[r2SCAN+rVV10] C18H4F4N4S4 in P-1, 2 GPa (remark: doubtful): electron effective mass = 1.49 mₑ
[PBEsol] ZnN6 in C2, at 4 GPa (remark: doubtful): electron effective mass = 1.00 mₑ
[r²SCAN] SnMg6O8 in Fm-3m, (001)-plane biaxial strain: +1.5%: electron effective mass = 0.36 mₑ
[LDA] ordered GeSe0.25Te0.75 in Cm (remark: doubtful): electron effective mass = 0.25 mₑ
[SCAN] Zn2CdMgO4 in R3m, (11-20)-plane biaxial strain: +2%: electron effective mass = 0.19 mₑ
[r²SCAN] Al3ScP4S12Se4 in P1: electron effective mass = 0.91 mₑ
[GLLB-SC] 1T-platinum disulfide in P-3m1, (10-10)-plane biaxial strain: +2% (remark: doubtful): electron effective mass = 0.33 mₑ
[r2SCAN+D4] C8H5ClAs4 in P-1: electron effective mass = 1.84 mₑ
[r²SCAN] C2H9N4Te4P in Cc: electron effective mass = 1.08 mₑ
[GLLB-SC] scandium thiophosphate (ScPS4) in P-1: electron effective mass = 0.95 mₑ
[LDA] CdBr3 in C2: electron effective mass = 0.68 mₑ
[mBJ] lithium orthoniobate (Li3NbO4) in I-42m (remark: doubtful): electron effective mass = 6.67 mₑ
[mBEEF] SrGe2I6 in C2/m, (001)-plane biaxial strain: -2%: electron effective mass = 0.50 mₑ
[r²SCAN] CdTiN2 in I-42d: electron effective mass = 0.73 mₑ
[vdW-DF-cx] LaYAl2O6 in Imm2, at 12 GPa: electron effective mass = 0.73 mₑ
[PBEsol] Sc3SbIn2F14 in Imm2, 5 GPa: electron effective mass = 3.27 mₑ